Simulation summary

PET-OMat-S (machine-learned potential) run on tetragonal MnFeCo₃Ni₃ in P4mm finished: softest optical mode frequency at q = 0 (negative if unstable) = 148.1 cm^-1
PET-OMat-S (machine-learned potential) run on tetragonal TlGaAs₂ in P4/mmm finished: softest optical mode frequency at q = 0 (negative if unstable) = -156.9 cm^-1
GGA-PBEsol run on rutile TiO2 in P42/mnm finished: softest optical mode frequency at q = 0 (negative if unstable) = 89.35 cm^-1
LDA run on rhombohedral BiSbSTe₂ in R3m finished: softest optical mode frequency at q = 0 (negative if unstable) = 45.14 cm^-1
r²SCAN run on SnPb2Si3Ge6 in P31m, -2.4% biaxial strain in the (0001) plane, other dimensions held finished: softest optical mode frequency at q = 0 (negative if unstable) = 40.36 cm^-1
PET-MAD-S 1.6 (machine-learned potential) run on cubic CsRbPtCl₆ in F4̄3m, at 8 GPa finished: softest optical mode frequency at q = 0 (negative if unstable) = 84.59 cm^-1
GGA-PBE run on trigonal ZnHgS₂ in P3m1, with the lattice vectors of CdHgS₂ finished: softest optical mode frequency at q = 0 (negative if unstable) = 41.94 cm^-1
GGA-PBE run on MgO in Fm-3m, -1.6% biaxial strain in the (001) plane finished: softest optical mode frequency at q = 0 (negative if unstable) = 330.4 cm^-1, orientationally averaged electronic relative permittivity εr,∞ = 3.136, isotropically averaged refractive index n(λ → ∞) = 1.771, signed birefringence (nε − nω) = 0.019; vs measured: unstrained MgO (cubic, Fm-3m): electronic permittivity 2.964; unstrained MgO (periclase, Fm-3m): refractive index 1.73 (single crystal, visible)
Stillinger-Weber (force field) run on rhombohedral CdZnSeTe in R3m, (101̄0) in-plane biaxial strain of -2.4% finished: softest optical mode frequency at q = 0 (negative if unstable) = 68.56 cm^-1
GGA-PBE run on α-LiAlO2 in R-3m, -1% biaxial strain in the (0001) plane finished: softest optical mode frequency at q = 0 (negative if unstable) = 245.0 cm^-1
GGA-PBE run on orthorhombic tungsten trioxide (WO₃) in Cmcm finished: softest optical mode frequency at q = 0 (negative if unstable) = 68.56 cm^-1
PET-MAD-S 1.6+D3(BJ) (machine-learned potential) run on ZrSnS₄, free-standing 2D crystal finished: softest optical mode frequency at q = 0 (negative if unstable) = 56.20 cm^-1
PBE+D3(BJ) run on WSSe in P-6m2, -1% biaxial strain in the (0001) plane finished: softest optical mode frequency at q = 0 (negative if unstable) = 29.08 cm^-1
r2SCAN+D3(BJ) run on 1T-TiTe2 in P-3m1, -1.6% biaxial strain in the (0001) plane finished: softest optical mode frequency at q = 0 (negative if unstable) = 103.4 cm^-1
GGA-PBE run on FeSe, sheet, +2% uniaxial strain along a shortest lattice vector, other dimensions held (remark: doubtful) finished: softest optical mode frequency at q = 0 (negative if unstable) = 143.1 cm^-1
revPBE+D3(BJ) run on hexagonal In₂GaAlO₆ in P6̄m2 finished: softest optical mode frequency at q = 0 (negative if unstable) = 90.01 cm^-1
GGA-PBE run on NaICl2 in R-3m finished: softest optical mode frequency at q = 0 (negative if unstable) = 74.58 cm^-1
GGA-PBEsol run on MgI2, sheet, +1.6% uniaxial strain in its plane, at right angles to a shortest lattice vector finished: softest optical mode frequency at q = 0 (negative if unstable) = 61.54 cm^-1
Tersoff (force field) run on trigonal GeSi₅ in P3m1, at 1 GPa finished: softest optical mode frequency at q = 0 (negative if unstable) = 63.85 cm^-1
LDA run on NiAs-type SnCu, -3% strain applied along the [0001] axis finished: softest optical mode frequency at q = 0 (negative if unstable) = 131.8 cm^-1
vdW-DF-cx run on CaAl2 in P6/mmm, started as P6/mmm finished: softest optical mode frequency at q = 0 (negative if unstable) = 150.3 cm^-1
GGA-PBEsol run on alpha-HScO₂ finished: softest optical mode frequency at q = 0 (negative if unstable) = 104.5 cm^-1, orientationally averaged electronic relative permittivity εr,∞ = 4.046, isotropically averaged refractive index n(λ → ∞) = 2.011
GGA-PBEsol run on trigonal WSiGe in P3₂12, -0.75% strain applied along the [0001] axis finished: softest optical mode frequency at q = 0 (negative if unstable) = 129.2 cm^-1
PET-OMAD-S (machine-learned potential) run on Sn2CGe in P-4m2 finished: softest optical mode frequency at q = 0 (negative if unstable) = 81.17 cm^-1